Calculated properties

Formula & Case & Method & Remark & ¹¹⁵In quadrupolar coupling constant C_Q [MHz] & EFG tensor asymmetry \\
\hline
InGaZnO$_4$ in the amorphous state & In atom (bonded to 5 O; 2.07 Å from the defect) at an O vacancy (charge +2; the missing O was bonded to 1 In and 2 Ga; nearest metals In at 2.1 Å, Ga at 2.6 Å, Ga at 2.7 Å, Ga at 2.8 Å and Zn at 3.0 Å) & r²SCAN & such values missed their lab check, which had only other elements; a learned potential made the glass; includes a lasting rearrangement of the glass & -176 & 0.87 \\